We ran HSE06-D3(BJ)//r2SCAN+rVV10 on the reaction O-H* + RuCpEt(CO)2 → O-RuEt(CO)2* + CpH (RuCpEt(CO)2 = dicarbonyl(cyclopentadienyl)(ethyl)ruthenium) on amorphous Al2O3 with 7.2 OH per nm² (1.11 nm² cell) (remark: not checked against measurements; one patch of a glass that a learned potential made; the slab has a lower form) and found that its ΔE$_{r}$ for forming the adsorbed products from the non-interacting reactants is -0.24 eV, its E(separated products) − E(separated reactants) is -0.18 eV and its energy cost of desorbing the volatile by-product is 0.05 eV.
When the reaction O-Hf(C5H5)(NMe2)2* + H2 → O-HfH(C5H5)(NMe2)* + HNMe2 (co-reactant's ligand exchange; following O-H* + HfCp(NMe2)3 → O-Hf(C5H5)(NMe2)2* + HNMe2; the grafted Hf is bonded to one O of the surface) on α-cristobalite SiO2(101) with 4.9 single silanols per nm² (1.63 nm² cell) is calculated with rev-vdW-DF2//r2SCAN+rVV10 (remark: not checked against measurements; other bonds change too), the E(separated products) − E(separated reactants) is 1.03 eV, the energy of reaction from isolated reactants to adsorbed products, before any product desorbs is 0.12 eV and the energy needed to release the adsorbed product into the gas phase is 0.91 eV.
We ran r2SCAN+rVV10 on the reaction N-H* + Si2Cl6 → N-Si(SiCl3)Cl2* + HCl on amorphous Si$_{3}$N$_{4}$ with surface densities of 4.3 NH$_{2}$ and 4.3 NH per nm² (1.16 nm² cell) (remark: not checked against measurements; its edge-sharing tetrahedra may be unusually reactive; one patch of a glass that a learned potential made; the slab has a lower form) and found that its E(separated products) − E(separated reactants) is -0.32 eV.
When the reaction Ti(N(CH3)2)2NCl* → Ti(N(CH3)2)2Cl* + N* on N/Ti-terminated TiN(100) is calculated with RPBE//rev-vdW-DF2 (remark: this method puts whole depositions too far uphill), the ΔE$_{rxn}$ (species adsorbed separately) is 2.65 eV.
We ran optB88-vdW//r2SCAN+rVV10 on the reaction acetone → C3H5O* + H* (by C-H scission) on pristine Mo(110) (1.12 nm² cell) (remark: not checked against measurements) and found that its adsorbed-product state energy with respect to the isolated reactants (with annealing of the surface) is -2.40 eV.
When cleavage of iodine from surface-bound CH$_{3}$I, with CH$_{3}$ and I both staying adsorbed, on C54-TiSi$_{2}$(111) terminated by silicon is calculated with rev-vdW-DF2 (remark: not checked against measurements), the ΔE$_{rxn}$ (species adsorbed separately) is -1.14 eV.
We ran RPBE//rev-vdW-DF2 on the reaction CHCHCH(O)CHCCC* → CCHCH(O)CHCCC* + H* on Ru(10-11) (remark: not checked against measurements) and found that its ΔE$_{rxn}$ (species adsorbed separately) is -0.69 eV.
We ran optB88-vdW//rev-vdW-DF2 on the bond scission of adsorbed CCHCH$_{2}$CCCH$_{2}$CH$_{2}$CHO that gives CCHCH$_{2}$CCCH$_{2}$CH$_{2}$CO* and H* on iridium (211) (remark: not checked against measurements) and found that its ΔE$_{rxn}$ (species adsorbed separately) is -0.47 eV.
When the reaction Zr(CH3)* → Zr(CH2)* + H* on Si-terminated ZrSi2(021) (axes c < a < b) is calculated with optB88-vdW//rev-vdW-DF2 (remark: this method puts whole depositions too far uphill), the ΔE$_{rxn}$ (species adsorbed separately) is -0.01 eV.
We ran optB88-vdW//rev-vdW-DF2 on the reaction Al(N(CH3)2)3Cl* → Al(N(CH3)2)3* + Cl* on Al-terminated Al3Ta(110) (remark: this method puts whole depositions too far uphill) and found that its ΔE$_{rxn}$ (species adsorbed separately) is -0.22 eV.
We ran optB88-vdW//rev-vdW-DF2 on the reaction SiH2F2* → SiHF2* + H* on Si-terminated hexagonal MoSi2(10-11) (remark: not checked against measurements; the surface itself rearranges; a pose with a barely broken bond is lower) and found that its ΔE$_{rxn}$ (species adsorbed separately) is -0.60 eV.
We ran PBE0-D3(BJ) on r2SCAN+rVV10 geometries on the reaction Ti-O + H2O → Ti-OH + H-O of one molecule with one Ti-O bond in amorphous TiO2 (at one 1.82 Å bond picked for a low product, with the attacked Ti bonded to 5 O, and the leaving O to 2 Ti at an angle of 146° to the bond) (remark: the same calculation in r2SCAN+rVV10 missed its lab check on reaction energies; a learned potential made the glass; other bonds change too; the search is unsure in glasses with a metal; the attacked bond doesn't fully break) and found that its E(product) − E(empty glass) − E(free molecule) is -0.76 eV.
When the surface reaction CH$_{3}$C(C)(CH$_{3}$)NH$_{2}$_ads → CH$_{3}$C(C)CH$_{3}$_ads + NH$_{2}$_ads over Ni(111) is calculated with optB88-vdW//rev-vdW-DF2 (remark: not checked against measurements), the ΔE$_{rxn}$ (species adsorbed separately) is -0.18 eV.
We ran RPBE//rev-vdW-DF2 on the reaction RhO(hfac)* → Rh(hfac)* + O* on Rh(111) (hfac: hexafluoroacetylacetonate) (remark: this method puts whole depositions too far uphill) and found that its ΔE$_{rxn}$ (species adsorbed separately) is 0.19 eV.
We ran optB88-vdW//rev-vdW-DF2 on the reaction of adsorbed Mo(NH)F$_{3}$ to form adsorbed Mo(HF)NF$_{2}$ at the molybdenum/nitrogen-terminated (001) face of beta-phase Mo$_{2}$N (remark: this method puts whole depositions too far uphill) and found that its ΔE$_{rxn}$ (species adsorbed separately) is 1.86 eV.
When the ligand transfer F* + AlCl(CH3)2 → CH3* + AlFCl(CH3), which hands CH3 to a top Hf atom (originally bonded to 5 F and 3 O; already with 1 CH3 in place of as many F) on fluorinated monoclinic HfO2(-111), with 18.3 F per nm² (1.31 nm² cell) is calculated with ωB97M-V//r2SCAN+rVV10 (remark: not checked against measurements; a surface atom is also pulled from its site; the starting surface has a lower form; the surface is metastable, as it has a lower form), the energy of reaction from the isolated reactants to the adsorbed products, without desorption is -0.98 eV.
When the reaction CH2* → CH* + H* on Al/Sc-terminated Al3Sc(111) is calculated with r2SCAN+rVV10//rev-vdW-DF2 (remark: not checked against measurements), the ΔE$_{rxn}$ (species adsorbed separately) is 0.41 eV.
When Ir(CH$_{2}$CHCH$_{2}$)(CO)$_{3}$* -> Ir(CH$_{2}$CCH$_{2}$)(CO)$_{3}$* + H* on IrSi(011) with Si termination, in the b < a < c setting is calculated with RPBE//rev-vdW-DF2 (remark: this method puts whole depositions too far uphill), the ΔE$_{rxn}$ (species adsorbed separately) is -0.09 eV.
We ran rev-vdW-DF2//r2SCAN+rVV10 on the etch step *AlCl2 + Cl2(g) → *AlCl2-Cl + Cl (on 1 Al and 1 N) (Cl2 splitting its Cl-Cl bond; once the site has reacted with 2 Cl2) on bare AlN(10-10) (0.93 nm² cell) (remark: not checked against measurements; other bonds change too; the product is barely a minimum; the product isn't quite the equation's) and found that its reaction energy relative to the separated reactants is -2.95 eV.
We ran rev-vdW-DF2 on H atom transfer from adsorbed C$_{2}$H$_{5}$ to the Si-terminated NbSi$_{2}$(10$\bar{1}$2) surface, leaving CH$_{3}$CH* (remark: not checked against measurements) and found that its ΔE$_{rxn}$ (species adsorbed separately) is 0.12 eV.
When the reaction N-H* + PCl3 → N-PCl2* + HCl on a-Si$_{2}$N$_{2}$O with NH$_{2}$, OH and NH surface densities of 1.7, 3.4 and 3.4 nm⁻² (1.18 nm² cell) is calculated with ωB97M-V//r2SCAN+rVV10 (remark: not checked against measurements; its edge-sharing tetrahedra may be unusually reactive; one patch of a glass that a learned potential made; the adsorbed by-product has given its proton to another atom; the slab has a lower form), the ΔE$_{r}$ for forming the adsorbed products from the non-interacting reactants is -0.93 eV and the energy cost of desorbing the volatile by-product is 0.62 eV.
We ran RPBE//rev-vdW-DF2 on CoCl* + H* → Co* + HCl* on Co(0001) (remark: this method puts whole depositions too far uphill) and found that its ΔE$_{rxn}$ (species adsorbed separately) is 1.79 eV.
We ran rev-vdW-DF2//r2SCAN+rVV10 on the etch step (*Si)SiBr3 + *Si-Br → *Si-*Si + SiBr4(g), where the two that stay were already bonded before the step (SiBr4 leaving, with a neighbour's Br; once the site has reacted with 2 HBr) on Si(100)-(2×1) surface with every surface dimer terminated by one Br per atom (1.18 nm² cell) (remark: not checked against measurements; includes the strain of a crowded layer) and found that its reaction energy (to separated products), optimal site found is 0.26 eV and its surface reaction energy before product desorption is -0.14 eV.
When the dissociation of adsorbed SiCl$_{3}$I into adsorbed SiCl$_{2}$I and Cl on the Co/Si-terminated CoSi(100) surface is calculated with r2SCAN+rVV10//rev-vdW-DF2 (remark: not checked against measurements; the slab's lower magnetic state isn't used), the ΔE$_{rxn}$ (species adsorbed separately) is -1.42 eV.